Crystal & Symmetry & Case & Functional & Remark & Result \\
\hline
rocksalt strontium monoxide & - & (001) biaxial strain, ε = +1.5% & PBEsol & - & directional harmonic mean hole mass ⟨1/mh*⟩⁻¹ 0.836 m₀; strain-induced change in total energy 4.452 meV atom⁻¹; average in-plane stress (tensile positive) 2.796 GPa \\
InScSi2O7 & C2 & - & r2SCAN & - & directional harmonic mean hole mass ⟨1/mh*⟩⁻¹ 2.297 m₀ \\
CdBeSSe & P3m1 & (0001) biaxial strain, ε = -2.25% & revPBE & - & directional harmonic mean hole mass ⟨1/mh*⟩⁻¹ 0.366 m₀ \\
rocksalt muriate of potash & - & pressure: 4 GPa & LDA & - & directional harmonic mean hole mass ⟨1/mh*⟩⁻¹ 1.152 m₀ \\
tetragonal perovskite lead titanium oxide & - & (001) biaxial strain, ε = +2% & vdW-DF2 & - & directional harmonic mean hole mass ⟨1/mh*⟩⁻¹ 0.518 m₀ \\
antifluorite dilithium selenide & - & (001) biaxial strain, ε = +0.5% & LDA+SOC & - & directional harmonic mean hole mass ⟨1/mh*⟩⁻¹ 0.537 m₀ \\
α-lithium metaaluminate & R-3m & +1.6% (11-20) biaxial strain, out-of-plane dimension fixed & PBE & doubtful & directional harmonic mean hole mass ⟨1/mh*⟩⁻¹ 1.732 m₀ \\
lead difluoride & Fm-3m & - & PBE & doubtful & directional harmonic mean hole mass ⟨1/mh*⟩⁻¹ 5.674 m₀ \\
ordered AlAs0.25P0.75 & P-4m2 & - & LDA & - & directional harmonic mean hole mass ⟨1/mh*⟩⁻¹ 0.325 m₀ \\
BiCsSe2 & R-3m & keeping the TlBiSe2 lattice & vdW-DF-C09 & - & directional harmonic mean hole mass ⟨1/mh*⟩⁻¹ 0.591 m₀ \\
cadmium zirconate & R-3 & - & LDA & doubtful & directional harmonic mean hole mass ⟨1/mh*⟩⁻¹ 1.693 m₀ \\
Ag3LiCl4 & Pm-3m & - & PBEsol & - & directional harmonic mean hole mass ⟨1/mh*⟩⁻¹ 0.692 m₀; modulus of rigidity (Hill average) 10.24 GPa; Hill-averaged Young's modulus 28.82 GPa; frequency of the highest optical mode at Γ in the computed cell 198.5 1/cm; ΔH_mix relative to AgCl (Fm-3m) and LiCl (Fm-3m) 16.02 meV atom⁻¹; ν_VRH 0.407 \\